Calculated properties

Calculations on a Zn atom (bonded to 4 O; 3.59 Å from the defect) (the lower in coupling of 2 such) at an O vacancy holding one H (charge +1; as H on metal; the missing O was bonded to 2 In and 2 Zn; nearest metals Zn at 2.0 Å, Zn at 2.0 Å, In at 2.2 Å, In at 2.9 Å and Zn at 3.2 Å) in amorphous In-Zn oxide (In:Zn = 1:5) with HSE06 on r2SCAN geometries (remark: such values missed their lab check; a learned potential made the glass) yield a ⁶⁷Zn C_Q of -19.7 MHz. Calculations on the reaction HCHO* → HCO* + H* on Ru(0001) precovered with 1.3 dmpd per nm² (1.59 nm² cell, dmpd: 2,4-dimethylpentadienyl) with r2SCAN+rVV10//rev-vdW-DF2 (remark: the same calculation in rev-vdW-DF2 missed its lab check on clean surfaces' barriers) yield a forward activation barrier from the adsorbed reactant of 0.27 eV. Calculations on diffusion of the pair of substitutional Mo and a vacancy on Ti sites along the (011) twin boundary in C54 TiSi2 (axes labelled shortest to longest as a, b, c) with r2SCAN (remark: not checked against measurements; a path might leave an antisite behind) yield a [100] migration barrier of 5.09 eV, a lowest-direction migration energy relative to bulk of -0.81 eV and a migration barrier in the easiest direction minus the bulk's, plus the segregation energy of -1.22 eV. Calculations on a C atom (in C4H12N2Si; bonded to 2 H and N) of the adsorbed product of the step N-SiH(NMe2)2* + H → N-SiH(NMe2)(NMeCH2)* + H2 (earlier: SiH(NMe2)3 binds at N-H and loses NMe2 as HNMe2) on β-Si3N4(0001) termination carrying 6.0 NH2 + 6.0 NH per nm² (0.67 nm⁻² coverage) with HSE06 ΔSCF on r2SCAN+rVV10 geometries (remark: its lab check passed, but had no case like this; the product may have lower forms; less sure, as electrons probably drifted into a level that the hole pulls down; about the mean of a spin-split line) yield a binding energy Eb of the carbon 1s level with respect to the vacuum level of the surface without adsorbates (calibrated to one measured line) of 288.82 eV. Calculations on In segregated at the Σ9 (114)[1-10] symmetric tilt grain boundary in fcc Cu (lowest-energy site, one solute atom per 1.08 nm²) with r2SCAN yield a nearest Cu neighbor distance of the In solute of 2.63 Å, a Bader charge of the In solute of 0.44 e and a volume of the Voronoi polyhedron around the In solute of 13.9 Å3. Calculations on the etch step H2O2(g) → H2O (near the surface, with no covalent bond to it) + O (on the site's own Si and its neighbour H), with the surface's Si-H parted (the first reaction of H2O2 near the Si-Si back bond of (*Si)(*SiH)2SiH) on (110)-oriented silicon in which every top surface atom carries one H atom (A_cell = 1.25 nm²) with RPBE//r2SCAN+rVV10 (remark: not checked against measurements) yield an adsorption energy E_ads before reaction (negative = exothermic) of 0.08 eV and a product energy relative to the separated reactants of -3.82 eV. Calculations on Pca2₁ HfO2 with 12.5% La on cation sites and compensating vacancies on 3.12% of O sites, dopants filling adjacent cation planes perpendicular to the b axis in turn (polarization flipped uniformly in a stress-free Hf28La4O62 cell, polar layers and nonpolar spacers trading roles) with PBEsol (remark: the same calculation in r2SCAN+rVV10 missed its lab check; real films switch at far lower fields) yield an intrinsic coercive field for forward switching, from the steepest slope of the energy path of 10.6 MV/cm and an Ec,int from the path's maximum slope, backward direction of 8.0 MV/cm. Calculations on the aqueous half-reaction [Sn(C6H6O7)(OH)2(H2O)2] + 2 e⁻ ⇌ [Sn(C6H4O7)(H2O)]²⁻ + 3 H2O (ligand, in any protonation state: citrate) with r2SCAN-D4/SMD//B3LYP-D4 with no outer waters and a literature proton hydration energy (remark: the same calculation in ωB97M-V/SMD missed its lab check; the method's mean absolute error on like measurements is 0.26 V) yield a standard electrode potential vs SHE of 0.01 V. With transition-state theory on r2SCAN+rVV10, we obtain for an isolated Co adatom on Mo(110) with 25% Zr in the top layer (remark: not checked against measurements; functionals disagree on its spin; the added element's arrangement is assumed) a hopping rate per path in the easiest direction at 25 °C of 7.6e-05 s⁻¹, a hopping rate per path in the easiest direction at 100 °C of 0.17 s⁻¹, a hopping rate per path in the easiest direction at 250 °C of 1200 s⁻¹ and a hopping rate per path in the easiest direction at 400 °C of 150000 s⁻¹. With ωB97M-V/SMD//B3LYP-D4 with no outer waters, we obtain for the aqueous conversion of [RuO2(C2O4)(H2O)] (trigonal bipyramidal, triplet, ligand bound by 2 carboxyl O) to [RuO(C2O4)(OH)2] (square pyramidal, singlet, ligand bound by 2 carboxyl O) (balanced by liquid water; ligand, in any protonation state: oxalate) (remark: not checked against measurements) a ΔG°(25 °C) of -8.9 kJ mol⁻¹. Calculations on a substitutional Ti impurity at the W site in 2H-S2W in P63/mmc (2H polytype, at the measured lattice, charge 0, atom: Ti with 6 S at 2.40 Å, part of the defect) with r2SCAN yield a net Bader charge on Ti in the ground state of 1.59 e. With RPBE on r2SCAN+rVV10 geometries, we obtain for a wurtzite Al0.67Sc0.33N(0001) capacitor with short-circuited Mo(110) electrodes (8 cation planes thick, ordered alloy with zigzag chains of the rarer cation, bcc Mo strained to fit the film, abrupt single-domain model, with Nb in place of the metal of the electrode's first plane at its top interface, at the top electrode) (remark: the same calculation in r2SCAN+rVV10 missed its lab check; includes any change in the interface's bonding) a ΔφBn on switching P from pointing toward the electrode to pointing away from it of -0.63 eV. With DD-PBE0 + transition-state theory with r2SCAN prefactors, we obtain for O vacancy in amorphous In–Ga–O with a cation ratio In:Ga of 2:1 (per-site values, averaged) (remark: a learned potential made the glass; not checked against measurements; only 16 of 32 sites gave a value; in r2SCAN it would probably ionise first at most sites; a larger cell would probably lower r2SCAN's barrier at most sites; leaves out hops that are too fast for the theory, which lowers the mean) an order of magnitude (log10) of the per-second rate of the vacancy's lowest-barrier move at 400 °C, charge state 0 of -2.0. With r2SCAN, we obtain for Cu on B's site in cubic BAs in F-43m (net spin 1 μB at charge -1 and 0 μB at charge -2) (remark: such energies were too low in their lab check) a vertical photoluminescence energy for electron capture at charge -1 of 0.49 eV, a Franck-Condon photoionization energy for electron release from charge -2 of 0.64 eV, a vertical transition energy for radiative hole capture, initial charge state -2 of 0.74 eV and a vertical photoionisation energy for hole release from charge state -1 of 0.89 eV. Calculations on a substitutional La impurity at the W site in tungsten carbide W2C in P-31m (chemical-potential range limited by precipitation of the pure elements or by vacancies forming spontaneously, without other compounds as competing phases) with PBEsol on r2SCAN geometries (remark: not checked against measurements) yield a dissolution energy of La from bulk La (W-rich) of 3.15 eV and a dissolution energy of La from bulk La (C-rich) of 3.05 eV. With DD-RSH-CAM, we obtain for a substitutional Li impurity at the Zn site in sphalerite (SZn) (remark: a lower state may be missing; this method missed its lab check) a transition level ε(+/−) measured from the VBM of 0.55 eV and a transition level ε(+/−) measured down from the CBM of 3.54 eV.